crystal, space group, system, method, calculated band gap [eV], observed
Fe2AsI, "R3m, no. 160", P = 3 GPa, DFT (LDA), 0.0, -
Ca2CrRh3 intermetallic, "R-3m, no. 166", -, DFT-PBEsol, 0.0, -
Ba3ZrTi2O9 (barium zirconium titanium oxide), "Pmm2, no. 25", P = 6 GPa, DFT-HSE06, 3.6, -
CsKZn2Bi2, P-3m1, -, DFT-HSE06, 0.0, -
HgMg2Te3, Imm2, -, DFT-HSE06, 2.1, -
Al2STe2, "Imm2, no. 44", -, mBEEF, 3.1, -
Mn4PdPtNi4 intermetallic, "P4/m, no. 83", -, PBEsol+DMFT, 0.0, -
Cd3Hg2Se4Te, "Imm2, no. 44", -, AK13, 0.8, -
NiAlCl6 (nickel aluminum chloride), "C2/m, no. 12", -, DFT-HSE06, 1.0, -
In2PSb, P-4m2, at 3 GPa, DFT-r2SCAN, 0.0, -
Nb2CS2, R-3m, -, BEEF-vdW, 0.0, "Nb2CS2 (MXene): band gap = 0 eV (a metal, no gap)"
Zn2SnSeS2, "C2/m, no. 12", at the lattice parameters of SnNi2SeS2, HSEsol+SOC, 0.0, -
SnZnCs2TeSe3, "Cm, no. 8", -, TASK, 2.4, -
α-Ta2C, P-3m1, +1.5% biaxial strain in the (11-20) plane, TASK, 0.0, "unstrained Ta2C (P-3m1): band gap = 0 eV (a metal, no gap)"
C4H5N3O2, "P1, no. 1", P = 2 GPa, r²SCAN+D3(BJ), 2.3, -
Sr8Ir4CoPd3, R3m, -, DFT-r2SCAN, 0.0, -
MnK2GeF6, "R-3, no. 148", (0001) in-plane biaxial strain of -1%, evGW0@r²SCAN, 5.6, -
ZnSc2SnO6 (zinc scandium tin oxide), "R3, no. 146", -, DFT-HSE06, 4.8, -
HfSiO4, "F-43m, no. 216", -2.4% [110] uniaxial strain, evGW0@r²SCAN, 7.4, unstrained HfSiO4 (amorphous): band gap = 6.0 eV
HfZrTi2O8 (hafnium zirconium titanium oxide), "Pm, no. 6", -, MS2, 3.5, -
CaMg2CdTe3Se, C2/m, -, sX-LDA, 0.6, -
GaAl4BP6, Cm, +3% uniaxial strain along [010], r²SCAN50, 3.9, -
CoNi3Si2 (cobalt nickel silicide), "P-6m2, no. 187", -, DFT-HSE06, 0.0, -
HfCs2F4Br2, "C2/m, no. 12", (001) in-plane biaxial strain of +1%, DFT-HSE06, 6.3, -
Cd2HgS2Te, Cm, at 3 GPa, B3LYP, 1.3, -
Ti2ZrCr2CO4, "Imm2, no. 44", at the lattice parameters of Cr2ZrTi2CN4, DFT-PBEsol, 0.0, -
Zn5CdSSe5, "P3m1, no. 156", -0.8% [11-20] uniaxial strain, r²SCAN0, 3.3, -
Al5MoRh4, P4/mmm, -, r²SCAN+SOC, 0.0, -
Ni3Au6Sn2Bi intermetallic, "P3m1, no. 156", -, HSE03, 0.0, -
BiAsSe2Te, "R-3m, no. 166", -, HSE06+D3, 1.1, -
TiCu5 intermetallic, "F-43m, no. 216", -, BEEF-vdW, 0.0, -
CuInSn2O6, R3, -4.5% uniaxial strain along [0001], DFT-PBEsol, 0.0, -